At the ωB97M-V/SMD//B3LYP-D4 level, the aqueous cleavage of the Ge-O bond of Ge(GeH3)3-OGeH3 (a cluster model of germanium's native oxide) by H2O2 (keeping its O-O bond) (3 further explicit waters, etchant at 1 mol/L, direct path with no adduct) (remark: this method missed its lab check; no saddle was found, so a constrained structure stands in for it) shows an electronic energy of the transition state relative to the separated reactants (Ge-O forms and Ge-O breaks) of 58.5 kJ/mol.